formula  system  functional  remark  result
TiN (100), bare  reaction MoO2Cl2 → MoO2Cl* + Cl* at a full inhibitor layer of iodoethane (bound by EtI → C2H5* + I*; 1.7 per nm²), less one molecule per cell,, in-plane cell area 1.78 nm², pressure of the gas 10 Pa  transition-state theory on rev-vdW-DF2//r2SCAN+rVV10  not checked against measurements; an unconfirmed saddle; its electronic state is in doubt; with estimated vibrations  Arrhenius activation energy of the reaction from the adsorbed state (400 °C) 1.29 eV; log10 of the rate constant of the reaction from the adsorbed state in s⁻¹ (400 °C) 3.6; log10 of the reverse rate constant in s⁻¹ (400 °C) 10.3; log10 of the forward rate per site in s⁻¹, ignoring the reverse reaction (400 °C) 3.5
a-HfO$_{2}$ with a surface OH coverage of 6.7 per nm²  reaction O-H* + Si2H6 → O-SiH2(SiH3)* + H2, in-plane cell area 1.19 nm², pressure of the gas 10 Pa  transition-state theory on r2SCAN+rVV10  this method missed its lab check on sticking probabilities; one patch of a glass that a learned potential made  Arrhenius activation energy of the reaction from the adsorbed state (250 °C) 0.67 eV; log10 of the prefactor of the reaction from the adsorbed state in s⁻¹ (250 °C) 10.7; log10 of the rate constant of the reaction from the adsorbed state in s⁻¹ (250 °C) 4.3; log10 of the reverse rate constant in s⁻¹ (250 °C) 4.0; log10 of the reaction probability per collision (250 °C) -6.1